First-principles data

YScIn2N4 (No. 10), under biaxial strain of +1.2% in the (001) plane | DFT (r2SCAN) | longest distance from N to its first shell of neighbours: 2.408 Å | strain normal to the (001) plane: -0.602 %
MgCN2 (No. 62), under an applied pressure of 6 GPa | DFT (r2SCAN) | longest distance from N to its first shell of neighbours: 1.227 Å | change in volume: -5.629 %
ScInAl2N4 (C2/m), at 6 GPa | DFT (r2SCAN) | longest distance from N to its first shell of neighbours: 2.252 Å | change in volume: -2.440 %
Hf2ZrN (No. 65) | DFT (r2SCAN) | longest distance from N to its first shell of neighbours: 2.430 Å
γ-P3N5, uniaxial strain ε = -1% along [100] | DFT (r2SCAN) | longest distance from N to its first shell of neighbours: 1.732 Å | mean transverse strain: 0.082 %
ScIn2AlN4 (Cmmm), at 1.5 GPa | hybrid DFT (HSE06) | longest distance from N to its first shell of neighbours: 2.360 Å | change in volume: -0.684 %
ScGaAlN3 (No. 44) | DFT (r2SCAN) | longest distance from N to its first shell of neighbours: 2.201 Å
AgNCO (No. 11), under biaxial strain of +2% in the (001) plane | r2SCAN+D3(BJ) | longest distance from N to its first shell of neighbours: 1.199 Å | strain normal to the (001) plane: -1.716 %